Formula; System; Method; Remark; Principal value of A(⁶⁹Ga) closest to zero [MHz]; ⁶⁹Ga A-tensor eigenvalue of intermediate magnitude [MHz]; Largest-magnitude principal value of the ⁶⁹Ga hyperfine tensor [MHz]
hexagonal GaN; Mn_Ga–V_N complex, charge +2, spin 3/2, about Cs symmetry, nucleus: Ga with 4 N at 1.93 to 1.98 Å, 3.08 Å from the atom with the most spin, mean of 2 alike; DFT-HSE06; "may be spin-contaminated; the isotropic part lacks core polarization"; 12.9; 13.7; 17.3
zincblende GaAs; Ga_As–Si_As complex, charge 0, spin 1/2, about C1 symmetry, nucleus: Ga with 1 Ga at 2.39 Å and 3 As at 2.43 to 2.49 Å, 2.39 Å from the atom with the most spin; DFT-HSE06; "sensitive to the k-mesh; rough, as it's sensitive to the k-mesh; the isotropic part lacks core polarization"; -67.1; -68.1; -70.8
beta-Ga2O3; Hg_Ga defect, charge +1, spin 1, on the Ga site with 6 O at a mean 2.00 Å, about Cs symmetry, nucleus: Ga with 6 O at 1.92 to 2.08 Å, 3.14 Å from the atom with the most spin, mean of 2 alike; DFT-HSE06; the isotropic part lacks core polarization; -24.4; -25.1; -25.4